1. orthorhombic calcium hydride (011)/rhombohedral LaCuO<sub>2</sub>(01-12): r2SCAN+rVV10 with HSE06 band edges valence band discontinuity ΔE<sub>v</sub> (positive if higher in CaH<sub>2</sub>) 0.227 eV, conduction band discontinuity ΔE<sub>c</sub> (positive if higher in CaH<sub>2</sub>) 0.540 eV